formula  symmetry  system  functional  result
Ba10LaEu  I4/mmm  -  PBEsol  minimum optical phonon frequency ω_min at the Γ point (imaginary modes negative) 27.02 cm-1
RuNiRh  I4mm, tetragonal  -  PBEsol  minimum optical phonon frequency ω_min at the Γ point (imaginary modes negative) 171.6 cm-1; basal-plane resistivity due to electron-phonon scattering at 300 K 10.29 μΩ cm; 300 K lattice-scattering resistivity along c 13.55 μΩ cm; EPC constant λ 0.413; electronic mean free path at T = 300 K 4.972 nm
Ir6SiGe  I-42m, tetragonal  uniaxial strain ε = +2.25% along [001]  r2SCAN  minimum optical phonon frequency ω_min at the Γ point (imaginary modes negative) 58.11 cm-1
Mg2LaHgP3  P63/mmc, hexagonal  -  BEEF-vdW  minimum optical phonon frequency ω_min at the Γ point (imaginary modes negative) -50.94 cm-1
Ba2GeS4  P21/m, monoclinic  -  PET-OMat-S (machine-learned potential)  minimum optical phonon frequency ω_min at the Γ point (imaginary modes negative) 32.74 cm-1
CaAl2Si2  P63/mmc, hexagonal  -  PBEsol  minimum optical phonon frequency ω_min at the Γ point (imaginary modes negative) 75.92 cm-1; basal-plane resistivity due to electron-phonon scattering at 300 K 24.93 μΩ cm; 300 K lattice-scattering resistivity along c 22.84 μΩ cm; EPC constant λ 0.234; electronic mean free path at T = 300 K 14.18 nm
Sr2InO3Cl  P4/nmm, tetragonal  -  r2SCAN  minimum optical phonon frequency ω_min at the Γ point (imaginary modes negative) -55.24 cm-1; one-third of the trace of the high-frequency dielectric tensor 3.563; n_avg (long-wavelength limit, mean over directions) 1.888; refractive index difference n_e − n_o -0.007
GaSb3STe5  R3m, rhombohedral  under 2 GPa  r²SCAN+rVV10  minimum optical phonon frequency ω_min at the Γ point (imaginary modes negative) 21.21 cm-1
Ag2Al2S2TeSe  P1, triclinic  -  PET-OMAD-S (machine-learned potential)  minimum optical phonon frequency ω_min at the Γ point (imaginary modes negative) 30.86 cm-1
AlGa3N2As2  P3m1  -  HSE06  minimum optical phonon frequency ω_min at the Γ point (imaginary modes negative) 53.75 cm-1
AuGa  P63/mmc, hexagonal  same cell size and shape as AuSn  r2SCAN  minimum optical phonon frequency ω_min at the Γ point (imaginary modes negative) -43.19 cm-1
Tl2CdSnTe4  I-42m, tetragonal  -  PBEsol  minimum optical phonon frequency ω_min at the Γ point (imaginary modes negative) 12.99 cm-1